## Pd₅Pt₂Al in Pbam
r²SCAN results
DOS(EF): 1.10 per eV per atom